Calculated properties

Crystal, Symmetry, System, Theory, "Resistivity times mean free path, ρλ (along c) [10⁻¹⁶ Ω m²]"
SnIn, #123, periodic 1/1 multilayer, DFT (PBE), 7.478